When MoO2Cl2 adsorbed on a full inhibitor layer of 3-hexyne (bound by hexyne → C6H9* + ½ H2; 3.4 per nm²), less one molecule per cell, on clean (110) surface of tungsten (1.48 nm² cell) is calculated with r2SCAN+rVV10, the shortest Mo–W distance between the molecule and the surface (Mo in the molecule, W in the surface) is 2.57 Å, the shortest O–W distance between the molecule and the surface (O in the molecule, W in the surface) is 1.95 Å, the height of the precursor Mo atom above the topmost heavy atom of the undisturbed layer is -2.0 Å and the total Bader charge of the adsorbed molecule is -1.96 e.